Crystal & Space group & Case & Method & Result \\
\hline
ZnCdHg & C2/c, No. 15 & - & G0W0@r2SCAN & lifetime of electrons at 2 eV by G0W0 12.1 fs; inelastic mean free path of electrons at 2 eV by G0W0 12.3 nm; inelastic mean free path of electrons at 5 eV by G0W0 3.0 nm; lifetime of holes at 2 eV by G0W0 11.4 fs; inelastic mean free path of holes at 2 eV by G0W0 9.4 nm \\
Po2Te & P-3m1, No. 164 & - & G0W0@r2SCAN & lifetime of electrons at 2 eV by G0W0 5.1 fs; inelastic mean free path of electrons at 2 eV by G0W0 6.1 nm; inelastic mean free path of electrons at 5 eV by G0W0 6.3 nm; lifetime of holes at 2 eV by G0W0 6.1 fs; inelastic mean free path of holes at 2 eV by G0W0 8.8 nm \\
Sn3GaSb4 & Pm-3m, No. 221 & start: r²SCAN & G0W0@r2SCAN & lifetime of electrons at 2 eV by G0W0 11.9 fs; inelastic mean free path of electrons at 2 eV by G0W0 13.1 nm; lifetime of holes at 2 eV by G0W0 4.8 fs; inelastic mean free path of holes at 2 eV by G0W0 5.5 nm; inelastic mean free path of electrons at 5 eV by G0W0 3.7 nm \\
Ta3TiN4 & Pm-3m, No. 221 & - & G0W0@r2SCAN & lifetime of electrons at 2 eV by G0W0 3.6 fs; inelastic mean free path of electrons at 2 eV by G0W0 1.4 nm; inelastic mean free path of electrons at 5 eV by G0W0 1.0 nm; lifetime of holes at 2 eV by G0W0 7.5 fs; inelastic mean free path of holes at 2 eV by G0W0 7.5 nm \\
V2CTe & P6_3/mmc, No. 194 & start: r²SCAN & G0W0@r2SCAN & lifetime of electrons at 2 eV by G0W0 2.5 fs; inelastic mean free path of electrons at 2 eV by G0W0 0.7 nm; lifetime of holes at 2 eV by G0W0 4.0 fs; inelastic mean free path of holes at 2 eV by G0W0 1.5 nm; inelastic mean free path of electrons at 5 eV by G0W0 0.5 nm \\
Ca2Y & I4/mmm & start: r²SCAN & G0W0@r2SCAN & lifetime of electrons at 2 eV by G0W0 2.6 fs; inelastic mean free path of electrons at 2 eV by G0W0 0.8 nm; lifetime of holes at 2 eV by G0W0 1.3 fs; inelastic mean free path of holes at 2 eV by G0W0 0.9 nm; inelastic mean free path of electrons at 5 eV by G0W0 0.3 nm \\
Ni3Zr5Hf & Fmmm, No. 69 & start: r²SCAN & G0W0@r2SCAN & lifetime of electrons at 2 eV by G0W0 3.9 fs; inelastic mean free path of electrons at 2 eV by G0W0 1.1 nm; lifetime of holes at 2 eV by G0W0 5.1 fs; inelastic mean free path of holes at 2 eV by G0W0 0.9 nm; inelastic mean free path of electrons at 5 eV by G0W0 0.3 nm \\
AlB2-type ZrB2 & - & - & G0W0@r2SCAN & lifetime of electrons at 2 eV by G0W0 25.0 fs; inelastic mean free path of electrons at 2 eV by G0W0 21.2 nm; inelastic mean free path of electrons at 5 eV by G0W0 2.6 nm \\
HgSn2As2 & R-3m & - & G0W0@r2SCAN & lifetime of electrons at 2 eV by G0W0 11.3 fs; inelastic mean free path of electrons at 2 eV by G0W0 9.2 nm; inelastic mean free path of electrons at 5 eV by G0W0 2.1 nm; lifetime of holes at 2 eV by G0W0 5.1 fs; inelastic mean free path of holes at 2 eV by G0W0 4.4 nm \\
CdAu6Y2 & Fmmm, No. 69 & - & G0W0@r2SCAN & lifetime of electrons at 2 eV by G0W0 11.9 fs; inelastic mean free path of electrons at 2 eV by G0W0 5.7 nm; inelastic mean free path of electrons at 5 eV by G0W0 1.0 nm; lifetime of holes at 2 eV by G0W0 8.9 fs; inelastic mean free path of holes at 2 eV by G0W0 5.1 nm \\
AlHfB4 & P6/mmm, No. 191 & - & G0W0@r2SCAN & lifetime of electrons at 2 eV by G0W0 13.3 fs; inelastic mean free path of electrons at 2 eV by G0W0 9.3 nm; inelastic mean free path of electrons at 5 eV by G0W0 2.9 nm; lifetime of holes at 2 eV by G0W0 13.6 fs; inelastic mean free path of holes at 2 eV by G0W0 8.0 nm \\
Cu2In3Sn & P-4m2 & start: r²SCAN & G0W0@r2SCAN & lifetime of electrons at 2 eV by G0W0 15.3 fs; inelastic mean free path of electrons at 2 eV by G0W0 18.2 nm; lifetime of holes at 2 eV by G0W0 11.2 fs; inelastic mean free path of holes at 2 eV by G0W0 9.9 nm; inelastic mean free path of electrons at 5 eV by G0W0 4.2 nm \\
GaZnAg2 & Pmm2, No. 25 & - & G0W0@r2SCAN & lifetime of electrons at 2 eV by G0W0 15.8 fs; inelastic mean free path of electrons at 2 eV by G0W0 17.5 nm; inelastic mean free path of electrons at 5 eV by G0W0 4.2 nm; lifetime of holes at 2 eV by G0W0 13.0 fs; inelastic mean free path of holes at 2 eV by G0W0 13.0 nm \\
Zn3Au2 & Cmcm, No. 63 & start: r²SCAN & G0W0@r2SCAN & lifetime of electrons at 2 eV by G0W0 19.0 fs; inelastic mean free path of electrons at 2 eV by G0W0 15.6 nm; lifetime of holes at 2 eV by G0W0 15.6 fs; inelastic mean free path of holes at 2 eV by G0W0 16.0 nm; inelastic mean free path of electrons at 5 eV by G0W0 5.3 nm \\
tetragonal Mo2N & - & - & G0W0@r2SCAN & lifetime of electrons at 2 eV by G0W0 4.8 fs; inelastic mean free path of electrons at 2 eV by G0W0 1.5 nm; inelastic mean free path of electrons at 5 eV by G0W0 0.6 nm; lifetime of holes at 2 eV by G0W0 8.2 fs; inelastic mean free path of holes at 2 eV by G0W0 2.6 nm \\
CoAl4 & Cmmm & - & G0W0@r2SCAN & lifetime of electrons at 2 eV by G0W0 11.4 fs; inelastic mean free path of electrons at 2 eV by G0W0 10.0 nm; inelastic mean free path of electrons at 5 eV by G0W0 2.7 nm; lifetime of holes at 2 eV by G0W0 8.5 fs; inelastic mean free path of holes at 2 eV by G0W0 2.0 nm \\